At the PBE0-D3(BJ)//ωB97X-D3(BJ) level, the gas-phase dissociative electron attachment e⁻ + TiH(vinyl)3 → Ti(vinyl)3⁻ (rearranged) + H (remark: not checked against measurements; a ground state's spin is unsure) shows a minimum energy thermochemically required for the reaction at 0 K of 1.82 eV.
At the r²SCAN+rVV10 level, an α-In2Se3-type monolayer of AlInSeTe2 (Te-Al-Se-In-Te from the bottom) (the polar form is the one with its fourfold metal below, in a form with sixfold metals and the middle anion centred (AbCaB), on its own relaxed lattice) (remark: not checked against measurements) shows a ΔE relative to the polar phase of 531.07 meV per 5-atom cell.
According to one-shot HSE06 on r²SCAN+rVV10 orbitals and geometries, a free-standing (001) slab of polar orthorhombic (Pca21) Hf0.5Zr0.5O2 with 6 cation layers (P along c, Hf/Zr alternating planes, 1×2, +P face capped with 2 OH⁻ and −P face with 2 H⁺, 1×Zn_Hf and 1×V_O per 53 Å² cell, dopants in the topmost cation layer at the OH⁻-capped +P face) (remark: not checked against measurements; the doped film is only metastable) has a Zn solution energy with wurtzite ZnO as source and monoclinic HfO2 as sink of 0.365 eV per Zn.
At the LAK on r²SCAN geometries level, an O atom (bonded to 1 In, 1 Ga and 1 Zn; 2.39 Å from the defect) at interstitial H (charge +1; as a hydroxyl; nearest metals Zn at 2.2 Å, Zn at 2.4 Å, Ga at 2.4 Å, In at 2.7 Å and Zn at 2.8 Å) in In-Ga-Zn oxide (amorphous, 1:3:6 metal atomic ratio) (remark: such values missed their lab check; a learned potential made the glass) shows a ¹⁷O quadrupole coupling C_Q (eQV_zz/h) of 4.52 MHz.
According to r²SCAN+rVV10, charge-compensated Sr-doped tetragonal Hf0.5Zr0.5O2 (P42/nmc) with Sr on 3.12% of cation sites and vacancies on 1.56% of O sites (in-plane lattice fixed to the polar phase's (111) plane at 0% biaxial strain, most stable orientation of this phase, one Zr16Hf15SrO63 special quasirandom structure) has a mean bond length around O of 2.144 Å.
According to DFT (r2SCAN), the Al-Li pair (Al_Ge–Li_i) in Ge (at the measured lattice, charge 0, C3v symmetry, local vibrational mode: the highest of 4, shared by the defect's Al and Li) has a kinetic energy distribution (KED) fraction for the Al atom in the defect of 0.66, a kinetic energy distribution (KED) fraction for the Li atom in the defect of 0.24, a fractional contribution to the mode kinetic energy from a Ge neighbour 2.40 Å away from the Al of the defect of 0.07 and an angle between ⟨111⟩ and the displacement of the defect Al atom of 0 deg.
At the rev-vdW-DF2 on r²SCAN+rVV10 geometries level, the reaction Sn-O + H2 → Sn-H + H-O of one molecule with one Sn-O bond in a-ZnSnO3 (averaged over 3 representative bonds) (remark: the same calculation in r2SCAN+rVV10 missed its lab check on reaction energies; a learned potential made the glass; the search is unsure in glasses with a metal; reducing the cations instead may be far more favourable; many such bonds gave no path; at some sites the attacked bond doesn't fully break) shows an E(product) − E(empty glass) − E(free molecule) of 1.30 eV.
According to r²SCAN+rVV10, adsorbed PCl3 on the distorted bare c-TaN(100) surface (coverage 0.65 per nm², reacted: split into P (on N and Ta) and 3 × Cl (on Ta), 3 P-Cl bonds opened) (remark: the thin slab distorts; the surface is metastable, as it has a lower form) has a net Bader charge of the original adsorbate species of -1.81 e and an adsorbate-induced work-function shift, Δφ of 1.31 eV.